Calculated properties

Q: What does PBEsol ΔSCF on r²SCAN+rVV10 geometries give for a Cl atom (bonded to Ta of the surface; accepting an H bond from O) of reacted HCl (split into Cl (on Ta) and H (on O)) on OH-terminated amorphous Ta2O5 (4.7 OH nm⁻²) (adsorbed at an areal density of 0.79/nm²) (remark: not checked against measurements; one small patch, and a learned potential made the glass; the surface is metastable, as it has a lower form; other products may be lower)?
A: The chemical shift ΔEb of the chlorine 2p3/2 binding energy relative to chlorine bonded to hydrogen in HCl vapour is -4.47 eV.

Task: estimate the PBEsol ΔSCF on r²SCAN+rVV10 geometries result for a Cl atom (bonded to Mo, and to 2 Co of the surface; one of 2 alike) of intact adsorbed MoOCl4 on adsorbate-free Co (0001) facet (adsorbed at an areal density of 1.19/nm²) (remark: not checked against measurements; at best metastable, as a reacted form is lower).
Answer: Cl 2p3/2 binding energy shift relative to Cl bonded to Mo in gas-phase MoOCl4 (work function of the adsorbate-free surface added) -1.83 eV

Q: What does r²SCAN ΔSCF on r²SCAN+rVV10 geometries give for a Cl atom (bonded to Hf of the surface) of reacted SiMeCl3 (split into CH3Cl2Si (on O) and Cl (on Hf)) on OH-terminated amorphous HfO2 (6.7 OH nm⁻²) (adsorbed at an areal density of 0.84/nm²) (remark: not checked against measurements; one small patch, and a learned potential made the glass; other products may be lower)?
A: The core-level Cl 2p3/2 binding-energy shift (relative to Cl bonded to Si in gaseous SiMeCl3) is -4.15 eV, the initial-state part of the Cl 2p3/2 shift (relative to Cl bonded to Si in gaseous SiMeCl3) is -2.65 eV and the final-state (screening) part of the Cl 2p3/2 shift (relative to Cl bonded to Si in gaseous SiMeCl3) is -1.50 eV.

Q: What does PBEsol ΔSCF on r²SCAN+rVV10 geometries give for a Cl atom (in Cl4W; bonded to W; one of 2 alike) of reacted WCl5 (split into Cl4W (on Mo and O) and Cl (on Mo)) on O-covered Mo(110) (0.50 ML, threefold sites, 2×1) (adsorbed at an areal density of 0.89/nm²) (remark: not checked against measurements; other products may be lower)?
A: The Cl 2p3/2 binding energy shift relative to Cl bonded to H in gas-phase HCl (work function of the adsorbate-free surface added) is -4.02 eV.

Task: estimate the PBEsol ΔSCF on r²SCAN+rVV10 geometries result for a Cl atom (in a molecule with no bond to the surface; bonded to Hf; one of 2 alike) of intact adsorbed HfCp2Cl2 on (101)-oriented α-cristobalite SiO2 with a single-silanol surface concentration of 4.9 × 10¹⁴ cm⁻² (adsorbed at an areal density of 0.61/nm²) (remark: not checked against measurements).
Answer: core-level Cl 2p3/2 binding-energy shift (relative to Cl bonded to Hf in gaseous HfCp2Cl2) 0.06 eV

Task: estimate the RPBE ΔSCF on r²SCAN+rVV10 geometries result for a Cl atom (bonded to Ti of the surface; one of 3 alike) of reacted WCl6 (split into Cl3W (on Si and Ti) and 3 × Cl (on Ti)) on pristine C54 TiSi2(001) (adsorbed at an areal density of 0.64/nm²) (remark: not checked against measurements; the thin slab distorts; the surface is metastable, as it has a lower form; other products may be lower).
Answer: Cl 2p3/2 binding energy shift relative to Cl bonded to W in gas-phase WCl6 (work function of the adsorbate-free surface added) -4.03 eV

Q: What does r²SCAN ΔSCF on r²SCAN+rVV10 geometries give for a Cl atom (bonded to Al of the surface; accepting 2 H bonds from O) of reacted SiCl4 (split into Cl3Si (on O) and Cl (on Al)) on hydroxyl-terminated alpha-Al2O3(1-102) with 4.1 terminal and 4.1 bridging OH groups per square nanometer (adsorbed at an areal density of 0.82/nm²) (remark: not checked against measurements; other products may be lower)?
A: The chemical shift ΔEb of the chlorine 2p3/2 binding energy relative to chlorine bonded to silicon in SiCl4 vapour is -2.77 eV, the Cl 2p3/2 binding-energy shift excluding final-state relaxation, relative to Cl bound to Si in gaseous SiCl4 is -1.65 eV and the final-state term of ΔBE(Cl 2p3/2) vs. gas-phase SiCl4 (reference Cl bonded to Si) is -1.12 eV.

Task: estimate the r²SCAN ΔSCF on r²SCAN+rVV10 geometries result for a Cl atom (in AlCl2; bonded to Al; one of 2 alike) of the adsorbed product of the step Si-H* + AlCl3 → Si-AlCl2* + HCl on Si0.5Ge0.5(100)-(2×1), with one H on each dimer atom (coverage 0.82 per nm²) (remark: not checked against measurements; one random arrangement of the alloy; the product may have lower forms).
Answer: chemical shift ΔEb of the chlorine 2p3/2 binding energy relative to chlorine bonded to aluminum in AlCl3 vapour -2.23 eV, Cl 2p3/2 binding-energy shift excluding final-state relaxation, relative to Cl bound to Al in gaseous AlCl3 -0.55 eV and final-state term of ΔBE(Cl 2p3/2) vs. gas-phase AlCl3 (reference Cl bonded to Al) -1.68 eV

Q: What does HSE06 ΔSCF on r²SCAN+rVV10 geometries give for a Cl atom (in Cl3Zr; bonded to Zr; one of 3 alike) of the adsorbed product of the step O-H* + ZrCl4 → O-ZrCl3* + HCl on Ge(100)-(2×1), with one OH and one H on each dimer, and every OH on the same side of the row (coverage 0.78 per nm²) (remark: not checked against measurements; the product may have lower forms)?
A: The chemical shift ΔEb of the chlorine 2p3/2 binding energy relative to chlorine bonded to zirconium in ZrCl4 vapour is -3.12 eV.

Task: estimate the HSE06 ΔSCF on r²SCAN+rVV10 geometries result for a Cl atom (bonded to Hf, and to C of the surface) of intact adsorbed HfCl4 on clean diamond(100)-(2×1) surface with symmetric dimers (adsorbed at an areal density of 0.99/nm²) (remark: not checked against measurements; a lower magnetic state wasn't used).
Answer: chemical shift ΔEb of the chlorine 2p3/2 binding energy relative to chlorine bonded to hafnium in HfCl4 vapour -0.29 eV

Task: estimate the HSE06 ΔSCF on r²SCAN+rVV10 geometries result for a Cl atom (bonded to Hf, and to 2 Zn of the surface) of intact adsorbed HfCl4 on fluorinated wurtzite ZnO(10-10) slab, 11.9 F per nm² (adsorbed at an areal density of 0.75/nm²) (remark: not checked against measurements; the surface is metastable, as it has a lower form; at best metastable, as a reacted form is lower; a bond of the surface opens).
Answer: chemical shift ΔEb of the chlorine 2p3/2 binding energy relative to chlorine bonded to hafnium in HfCl4 vapour 0.03 eV

Q: What does PBEsol ΔSCF on r²SCAN+rVV10 geometries give for a Cl atom (bonded to Mo) of intact adsorbed MoO2Cl2 on clean hexagonal La2O3(0001) (adsorbed at an areal density of 0.83/nm²) (remark: not checked against measurements; a little less sure, as it converged slowly)?
A: The chemical shift ΔEb of the chlorine 2p3/2 binding energy relative to chlorine bonded to molybdenum in MoO2Cl2 vapour is -3.58 eV.

Task: estimate the PBEsol ΔSCF on r²SCAN+rVV10 geometries result for a Cl atom (bonded to Ga of the surface) of reacted SiH2Cl2 (split into SiH2 (on O) and 2 × Cl (on Ga)) on bare β-Ga2O3(010) (coverage 0.73 per nm²) (remark: not checked against measurements; the surface is metastable, as it has a lower form; other products may be lower).
Answer: chemical shift ΔEb of the chlorine 2p3/2 binding energy relative to chlorine bonded to silicon in SiH2Cl2 vapour -1.97 eV

Q: What does r²SCAN ΔSCF on r²SCAN+rVV10 geometries give for a Cl atom (bonded to Si of the surface; one of 2 alike) of reacted SiCl4 (split into Cl2Si (on N) and 2 × Cl (on Si)) on pristine β-Si3N4(10-10) (adsorbed at an areal density of 0.76/nm²) (remark: not checked against measurements; other products may be lower)?
A: The chemical shift ΔEb of the chlorine 2p3/2 binding energy relative to chlorine bonded to silicon in SiCl4 vapour is -1.45 eV, the Cl 2p3/2 binding-energy shift excluding final-state relaxation, relative to Cl bound to Si in gaseous SiCl4 is -0.34 eV and the final-state term of ΔBE(Cl 2p3/2) vs. gas-phase SiCl4 (reference Cl bonded to Si) is -1.11 eV.

Q: What does HSE06 ΔSCF on r²SCAN+rVV10 geometries give for a Cl atom (in Cl3Ge; bonded to Ge; accepting an H bond from O; one of 3 alike) of reacted GeCl4 (split into Cl3Ge (on Si) and Cl (on Si)) on Si(100)-(2×1), with one OH and one H on each dimer, and every OH on the same side of the row (coverage 0.85 per nm²) (remark: not checked against measurements; the surface is metastable, as it has a lower form; includes a rearrangement of the slab; other products may be lower)?
A: The chemical shift ΔEb of the chlorine 2p3/2 binding energy relative to chlorine bonded to germanium in GeCl4 vapour is -2.76 eV.

Task: estimate the HSE06 ΔSCF on r²SCAN+rVV10 geometries result for a Cl atom (in BCl2; bonded to B; one of 2 alike) of reacted BCl3 (split into BCl2F (with F from the slab, with no bond to the surface) and Cl (on Al)) on AlN(10-10), with one F on each top Al and one H on each top N (adsorbed at an areal density of 1.08/nm²) (remark: not checked against measurements; other products may be lower).
Answer: chemical shift ΔEb of the chlorine 2p3/2 binding energy relative to chlorine bonded to boron in BCl3 vapour -0.44 eV

Task: estimate the PBEsol ΔSCF on r²SCAN+rVV10 geometries result for a Cl atom (in Cl5W; bonded to W; Cl-W 2.27 Å; one of 2 alike) of reacted WCl6 (split into Cl5W (on Co and Si) and Cl (on Si)) on adsorbate-free CoSi2(111) cut to expose an intact Si-Co-Si sandwich layer (adsorbed at an areal density of 0.91/nm²) (remark: not checked against measurements; other products may be lower).
Answer: Cl 2p3/2 binding energy shift relative to Cl bonded to W in gas-phase WCl6 (work function of the adsorbate-free surface added) -2.35 eV

Q: What does r²SCAN ΔSCF on r²SCAN+rVV10 geometries give for a Cl atom (in Cl3Zr; bonded to Zr; accepting an H bond from O; one of 3 alike) of the adsorbed product of the step O-H* + ZrCl4 → O-ZrCl3* + HCl on hydroxylated anatase TiO2(001) at a terminal OH coverage of 4.7 nm⁻² (adsorbed at an areal density of 0.78/nm²) (remark: not checked against measurements; the real surface's full reconstruction is left out; the product may have lower forms)?
A: The chemical shift ΔEb of the chlorine 2p3/2 binding energy relative to chlorine bonded to zirconium in ZrCl4 vapour is -1.88 eV, the Cl 2p3/2 binding-energy shift excluding final-state relaxation, relative to Cl bound to Zr in gaseous ZrCl4 is -0.82 eV and the final-state term of ΔBE(Cl 2p3/2) vs. gas-phase ZrCl4 (reference Cl bonded to Zr) is -1.06 eV.